First-principles data

crystal & symmetry & system & method & a [Å] & lattice parameter c [Å] & volumetric mass density [g/cc] & mean nearest-neighbour distance [Å] & smallest first-neighbour distance of niobium [Å] & distance from niobium to the furthest atom in its first coordination sphere [Å] \\
\hline
Sc$_2$Nb$_2$CN$_3$ & R$\bar{3}$m, no. 166 & -3% biaxial strain in the (0001) plane & GGA-PBEsol & 3.058 & 31.49 & 6.443 & 2.178 & 2.152 & 2.172 \\